Simulation summary

formula, space group, system, functional, remark, result
InZnAgTi, P4mm, "Cd on the In site, substitution level 1/8", PBEsol, -, density of states within about 0.4 eV of the Fermi level 0.601 states/eV per atom
InAuPdY(110), F-43m, 4.8 Å thick film, PBEsol, -, surface energy 1.07 J/m2
MgTiIrAl, F-43m, "Tl substituting for Al, 12.5% Tl", v2-sregTM, -, calculated widest gap near the Fermi level 0.951 eV; calculated gap between filled and empty levels 0.951 eV
InAgPtSc, -, "(110)-oriented film, approximately 12 Å thick", MS0, -, calculated band gap 0.00 eV
K2Li2ThS4, C2/m, -, PET-MAD-S 1.6 (machine-learned potential), -, volume 24.4 Å³/atom
Hg6SeTe5, Pm, "neutral H interstitial, 24 atoms/cell", PBEsol, -, calculated gap between filled and empty levels 0.000 eV
CoRh2ScB, P4/mmm, "Mn on the Rh site, substitution level 1/12", BEEF-vdW, doubtful: it includes the strain energy of another functional's geometry, substitution energy 1.01 eV
AuBaO2(11-20), R-3m, 8.4 Å thick film, PBEsol, -, work function 4.51 eV
Ag2SiTe3, Cmc21, -, HSE06, -, volume 30.6 Å³/atom
Cu4U2As5, I4/mmm, -, PBEsol+SOC, -, magnetic moment 0.25 μB/atom
SrRbSb, P4/nmm, -, LAK, doubtful: it includes the strain energy of another functional's geometry, formation energy -0.87 eV/atom
Co4Nb3TiSi4, Pm, -, PBEsol, -, formation energy -0.28 eV/atom